{"compound": "LaPd5Ag2", "space_group": "I4/mmm", "method": "r2SCAN+rVV10+SOC", "density of states N(E) averaged over approximately EF ± 0.2 eV [states/eV per atom]": 0.236}
{"compound": "Ti2GaGe3", "system": "(010)-cut slab, film thickness ~11 Å, plane indexed on the ordered lattice", "method": "DFT-PBEsol", "density of states N(E) averaged over approximately EF ± 0.2 eV [states/eV per atom]": 0.683}
{"compound": "Ta3W5", "space_group": "P4/mmm", "method": "DFT (r2SCAN)", "density of states N(E) averaged over approximately EF ± 0.2 eV [states/eV per atom]": 0.440}
{"compound": "Sc2Co3Si", "space_group": "P63/mmc", "system": "(10-10) facet, 4.3 Å slab", "method": "HISS", "density of states N(E) averaged over approximately EF ± 0.2 eV [states/eV per atom]": 0.319, "maximum local spin moment [μ_B]": 1.894}
{"compound": "Hf2Te", "system": "(100)-cut slab, roughly 8 Å in thickness, outermost Hf sites occupied by Ti", "method": "hybrid DFT (HSE06)", "density of states N(E) averaged over approximately EF ± 0.2 eV [states/eV per atom]": 0.416, "spin polarization near EF [%]": -17.04, "maximum local spin moment [μ_B]": 1.181}
{"compound": "AgAl5", "space_group": "P-3m1", "system": "(10-10) surface, 7.4 Å film", "method": "hybrid DFT (HSE06)", "remark": "doubtful", "density of states N(E) averaged over approximately EF ± 0.2 eV [states/eV per atom]": 0.297}
{"compound": "Zr4Al", "space_group": "I4/m", "system": "(001) facet, 8.5 Å slab", "method": "DFT-PBEsol", "density of states N(E) averaged over approximately EF ± 0.2 eV [states/eV per atom]": 1.242}
{"compound": "Ga", "space_group": "Cmcm", "system": "(010) facet, 12.0 Å slab", "method": "WC", "density of states N(E) averaged over approximately EF ± 0.2 eV [states/eV per atom]": 0.432}
{"compound": "ordered SnAs0.8P0.2", "space_group": "I4/mmm", "system": "(100) facet, 4.0 Å slab", "method": "hybrid DFT (HSE06)", "remark": "doubtful", "density of states N(E) averaged over approximately EF ± 0.2 eV [states/eV per atom]": 0.325}
{"compound": "ZrRuFeSn", "space_group": "F-43m", "system": "(110) facet, 8.9 Å slab", "method": "BEEF-vdW", "density of states N(E) averaged over approximately EF ± 0.2 eV [states/eV per atom]": 0.759, "spin polarization near EF [%]": -51.99, "maximum local spin moment [μ_B]": 2.112}
{"compound": "CaIn2Ge2", "space_group": "P-3m1", "system": "(11-20) facet, 6.6 Å slab", "method": "optB88-vdW", "density of states N(E) averaged over approximately EF ± 0.2 eV [states/eV per atom]": 0.360}
{"compound": "ZrCoGe", "space_group": "Pnma", "system": "(010) surface, 7.8 Å film", "method": "WC", "density of states N(E) averaged over approximately EF ± 0.2 eV [states/eV per atom]": 0.876}
{"compound": "Gd2Pd2In", "space_group": "P4/mbm", "method": "DFT-PBEsol", "density of states N(E) averaged over approximately EF ± 0.2 eV [states/eV per atom]": 0.694, "spin polarization near EF [%]": -4.59, "maximum local spin moment [μ_B]": 6.978}
{"compound": "SrInN", "system": "(100) film, about 10 Å thick (on the ordered crystal's own axes)", "method": "hybrid DFT (HSE06)", "density of states N(E) averaged over approximately EF ± 0.2 eV [states/eV per atom]": 0.180}
{"compound": "V3W3Cr2", "system": "(010)-cut slab, film thickness ca. 8 Å, Miller indices {110} in the underlying tetragonal lattice, Nb substitution at the outermost V positions", "method": "hybrid DFT (HSE06)", "density of states N(E) averaged over approximately EF ± 0.2 eV [states/eV per atom]": 0.593}
{"compound": "UPdSn", "space_group": "P63/mmc", "system": "(10-10) facet, 8.5 Å slab", "method": "hybrid DFT (HSE06)", "density of states N(E) averaged over approximately EF ± 0.2 eV [states/eV per atom]": 0.423, "spin polarization near EF [%]": 17.72, "maximum local spin moment [μ_B]": 2.443}
{"compound": "Mg3Y3IrZn2", "space_group": "P-62m", "system": "(10-10) facet, 6.2 Å slab", "method": "r2SCAN+SOC", "density of states N(E) averaged over approximately EF ± 0.2 eV [states/eV per atom]": 0.929}
{"compound": "CrPd3Au", "space_group": "C2/c", "system": "(001) facet, 9.0 Å slab", "method": "DFT-PBEsol", "remark": "not the ground state", "density of states N(E) averaged over approximately EF ± 0.2 eV [states/eV per atom]": 1.121, "spin polarization near EF [%]": 59.60, "maximum local spin moment [μ_B]": 3.450}
{"compound": "SrCrF6", "space_group": "R-3m", "method": "DFT (r2SCAN)", "remark": "doubtful: the run may have ended in a false, metastable or unconverged electronic or spin state", "density of states N(E) averaged over approximately EF ± 0.2 eV [states/eV per atom]": 0.587, "spin polarization near EF [%]": 100}
{"compound": "NbRuRhAl", "space_group": "P4mm", "method": "rVV10", "density of states N(E) averaged over approximately EF ± 0.2 eV [states/eV per atom]": 0.646, "average Fermi velocity [10⁵ m/s]": 4.065}
{"compound": "La2In", "space_group": "Pnma", "system": "(001) facet, 14.6 Å slab", "method": "BLYP", "density of states N(E) averaged over approximately EF ± 0.2 eV [states/eV per atom]": 1.328}
{"compound": "SrIrZn2", "space_group": "P63/mmc", "system": "(10-10) facet, 3.7 Å slab", "method": "MGGAC", "remark": "doubtful", "density of states N(E) averaged over approximately EF ± 0.2 eV [states/eV per atom]": 0.327}
{"compound": "Sc2Co2Si", "space_group": "Immm", "system": "(100) facet, 7.5 Å slab", "method": "DFT-PBEsol", "density of states N(E) averaged over approximately EF ± 0.2 eV [states/eV per atom]": 0.965}
{"compound": "α-NaHg", "system": "(001) facet, 7.7 Å slab", "method": "r2SCAN+D4", "density of states N(E) averaged over approximately EF ± 0.2 eV [states/eV per atom]": 0.337}
{"compound": "Ba3Ag2Sn2", "space_group": "C2/m", "system": "(010) facet, 7.4 Å slab", "method": "hybrid DFT (HSE06)", "density of states N(E) averaged over approximately EF ± 0.2 eV [states/eV per atom]": 0.553}
{"compound": "Mg3ZnAl3Ge2", "space_group": "P-62m", "system": "(10-10) surface, 5.8 Å film", "method": "vdW-DF-cx", "density of states N(E) averaged over approximately EF ± 0.2 eV [states/eV per atom]": 0.541}
{"compound": "Li2HgHF6", "space_group": "C2/m", "method": "hybrid DFT (HSE06)", "density of states N(E) averaged over approximately EF ± 0.2 eV [states/eV per atom]": 0.267}
{"compound": "V4Ru4Ni5", "space_group": "I4/m", "system": "(100) surface, 4.6 Å film", "method": "DFT-PBEsol", "density of states N(E) averaged over approximately EF ± 0.2 eV [states/eV per atom]": 1.024}
{"compound": "TiTaNbIr", "space_group": "F-43m", "system": "(110) facet, 8.9 Å slab", "method": "BLYP", "density of states N(E) averaged over approximately EF ± 0.2 eV [states/eV per atom]": 1.128}
{"compound": "CoNbGe2", "space_group": "P4/nmm", "method": "DFT (LDA)", "density of states N(E) averaged over approximately EF ± 0.2 eV [states/eV per atom]": 0.581}
{"compound": "Mo4Cr", "space_group": "I4/m", "system": "(110) surface, 14.6 Å film", "method": "DFT-PBEsol", "density of states N(E) averaged over approximately EF ± 0.2 eV [states/eV per atom]": 0.809}
{"compound": "YAu3", "space_group": "Pmmn", "system": "(001) facet, 5.1 Å slab", "method": "DFT (r2SCAN)", "density of states N(E) averaged over approximately EF ± 0.2 eV [states/eV per atom]": 0.370}